Calculations on HfO2, tetragonal, S.G. P42/nmc, 6.25% of cation sites occupied by Te (cell and ions relaxed to zero stress, single Hf30Te2O64 SQS cell) with HSE06 on r²SCAN+rVV10 geometries (remark: the same calculation in r2SCAN+rVV10 missed its lab check; the tetragonal cell is distorted, and is tetragonal only on average) yield an energy relative to the polar Pca21 phase of 73.1 meV per formula unit. Calculations on Lu-doped antipolar orthorhombic Pbca ZrO2 with 6.25% Lu on the cation sites and 1.56% charge-compensating O vacancies on the O sites (cell and ions relaxed to zero stress, single Zr30Lu2O63 SQS cell) with DFT-r2SCAN (remark: not checked against measurements) yield an energy relative to the polar Pca21 phase of -6.2 meV per formula unit. With DFT-r2SCAN, we obtain for monoclinic (P21/c) HfO2 with Mg on 6.25% of the cation sites and compensating vacancies on 3.12% of the O sites (stress-free, one quasi-random Hf30Mg2O62 cell) (remark: not checked against measurements) an energy relative to the polar Pca21 phase of -62.7 meV per formula unit. With r²SCAN+rVV10, we obtain for tetragonal (P42/nmc) Hf0.5Zr0.5O2 with Er on 18.8% of the cation sites and compensating vacancies on 4.69% of the O sites (stress-free, one quasi-random Hf13Zr13Er6O61 cell) (remark: this method missed its lab check; the polar phase is strongly distorted; a more distorted form of the stress-free polar phase is lower; the tetragonal cell is distorted, and is tetragonal only on average; nearer to cubic than to tetragonal) an energy relative to the polar Pca21 phase of -71.3 meV per formula unit. Calculations on tetragonal (P42/nmc) HfO2 with Ca on 6.25% of the cation sites and compensating vacancies on 3.12% of the O sites (stress-free, one quasi-random Hf30Ca2O62 cell) with DFT (LDA) (remark: the same calculation in r2SCAN+rVV10 missed its lab check; the tetragonal cell is distorted, and is tetragonal only on average) yield an energy relative to the polar Pca21 phase of -16.2 meV per formula unit. With DFT-PBEsol, we obtain for non-polar orthorhombic HfO2 (space group Pbcn) doped with 18.8 cat.% Ti (cell and ions relaxed to zero stress, single Hf26Ti6O64 SQS cell) (remark: not checked against measurements) an energy relative to the polar Pca21 phase of 9.6 meV per formula unit. Calculations on the tetragonal P42/nmc phase of ZrO2 with V substituting on 12.5% of the cation sublattice, charge-balanced by vacancies on 3.12% of the cation sites (cell and ions relaxed to zero stress, single Zr27V4O64 SQS cell) with DFT-PBEsol (remark: the same calculation in r2SCAN+rVV10 missed its lab check; the tetragonal cell is distorted, and is tetragonal only on average) yield an energy relative to the polar Pca21 phase of -25.3 meV per formula unit. With HSE06 on r²SCAN+rVV10 geometries, we obtain for t-phase (P42/nmc) ZrO2 with Y and Sc dopants on 6.25% and 6.25% of the cation sites and compensating vacancies on 3.12% of the O sublattice (cell and ions relaxed to zero stress, single Zr28Y2Sc2O62 SQS cell) (remark: the same calculation in r2SCAN+rVV10 missed its lab check; a more distorted form of the stress-free polar phase is lower) an energy relative to the polar Pca21 phase of -15.1 meV per formula unit. With HSE06 on r²SCAN+rVV10 geometries, we obtain for antipolar orthorhombic (Pbca) Hf0.5Zr0.5O2 co-doped with 12.5 cat.% La and 12.5 cat.% Nb (cell and ions relaxed to zero stress, single Hf12Zr12La4Nb4O64 SQS cell) (remark: not checked against measurements) an energy relative to the polar Pca21 phase of 5.6 meV per formula unit. With HSE06 on r²SCAN+rVV10 geometries, we obtain for dysprosium-doped tetragonal HfO2 (space group P42/nmc) with Dy on 6.25% of its cation sites and compensating vacancies on 1.56% of its O sites (cell and ions relaxed to zero stress, single Hf30Dy2O63 SQS cell) (remark: the same calculation in r2SCAN+rVV10 missed its lab check) an energy relative to the polar Pca21 phase of 38.5 meV per formula unit. Calculations on Ba-doped antipolar orthorhombic Pbca ZrO2 with 6.25% Ba on the cation sites and 3.12% charge-compensating O vacancies on the O sites (cell and ions relaxed to zero stress, single Zr30Ba2O62 SQS cell) with DFT-r2SCAN (remark: not checked against measurements) yield an energy relative to the polar Pca21 phase of -19.0 meV per formula unit. With DFT-r2SCAN, we obtain for antipolar orthorhombic (Pbca) ZrO2 with Cd on 9.38% of the cation sites and compensating vacancies on 4.69% of the O sites (stress-free, one quasi-random Zr29Cd3O61 cell) (remark: not checked against measurements; the polar phase is strongly distorted) an energy relative to the polar Pca21 phase of -21.6 meV per formula unit.